optB88-vdW predicts that a substitutional Ga impurity at the Cd site in cadmium mercury zinc telluride CdHgZnTe3 in P3m1 (1 out of 4) (remark: doubtful: the moment doesn't fit the electron count, so bands are partly filled on this k-mesh) has a M_tot per cell of 0.611 Bohr magnetons and a largest on-site spin moment of 0.121 Bohr magnetons. HSE06 hybrid DFT predicts that the (0 1 0) surface plane of PdSeS in P2_1/c (5.7 Å slab) has a calculated bandgap energy of 1.3 eV. Experimentally, bulk PdSeS (PdS2 type) has a band gap of 0.65 eV. DFT (PBEsol) gives the (001) surface of Co5Ni in P2/m (18.0 Å film) a surface energy per unit area of 2.6 J/m². MACE-MPA-0 (machine-learned potential) gives the (0 1 0) surface plane of nickel telluride Ni3Te2 in P2_1/m (3.8 Å slab) a surface energy per unit area of 0.7 J/m². DFT-LDA gives Br substituting for Se in Li3PSeS3 in Cm (1 in 8) an a of 7.917 Å, a b-axis length of 7.788 Å, a unit-cell parameter c of 6.272 Å, an average distance from the dopant site to its 4 nearest neighbors of 2.522 Å and a volume change per atom of 0.641 %. MACE-MPA-0 (machine-learned potential) predicts that HfZrSnGeO8 in Pmmm has a polycrystalline shear modulus in the Voigt-Reuss-Hill approximation of 89.01 GPa, a polycrystalline Young's modulus (Hill) of 230.9 GPa, a frequency of the highest optical mode at Γ in the computed cell of 788.8 cm⁻¹, an energy relative to the composition-weighted average of HfSn2GeO8 and HfZr2GeO8 in their Pmmm forms of 3.252 meV/atom, a Poisson's ratio from the Hill-averaged bulk and shear moduli of 0.297 and a polycrystalline P-wave velocity of 6.782 km/s. AM05 predicts that the (1 1 0) surface plane of L10 iron palladium in P4/mmm (7.7 Å slab) has a density of states within about 0.2 eV of the Fermi energy of 1.026 states/eV per atom, a spin polarisation near the Fermi level of -71.59 % and a largest on-site spin moment of 3.191 Bohr magnetons. DFT (PBEsol) gives a substitutional vanadium impurity at the Si site in willemite-II silicon nitride (1 out of 12) a M_tot per cell of 1 Bohr magnetons and a largest on-site spin moment of 0.908 Bohr magnetons. DFT-LDA gives the (1 0 0) surface plane of zirconium titanium nitride ZrTiN in Pmn2_1 (7.9 Å slab) a density of states within about 0.2 eV of the Fermi energy of 0.822 states/eV per atom. rSCAN gives antifluorite Li2S in Fm-3m a calculated bandgap energy of 3.9 eV. r2SCAN+D3(BJ)-ATM gives the (1 0 0) surface plane of CsCuCl2Br in Cmcm (14.5 Å slab) (remark: doubtful: it includes the strain energy of another functional's geometry) a surface energy per unit area of 0.2 J/m². MACE-MPA-0 (machine-learned potential) predicts that the (110) surface of half-Heusler LiInSn in F-43m (11.8 Å film) has a surface energy per unit area of 0.4 J/m². r2SCAN meta-GGA gives a neutral Zr vacancy in cubic Laves phase ZrMo2 (24 atoms per supercell) an average outward displacement of the defect's nearest neighbors of -0.011 Å and a maximum atomic displacement in the host lattice of 0.018 Å. DFT (PBE) gives a substitutional In impurity at the W site in NbWSe2Te2 in P3m1 (1 out of 4) a density of states within about 0.4 eV of the Fermi energy of 0.682 states/eV per atom. DFT (PBE) gives a neutral Ni vacancy in nickel oxide in Fm-3m (O-rich limit, 32-atom supercell) (remark: doubtful) a ΔEf of -2.8 eV. DFT (PBE) gives the (1 0 0) surface plane of Pt-Ni-Al compound PtNiAl2 in Pmn2_1 (4.1 Å slab) a mean nearest-neighbour (NN) spacing of 2.488 Å, a film thickness t from the outermost nuclear positions of 2.119 Å and a shortest nearest-neighbor distance of 2.447 Å.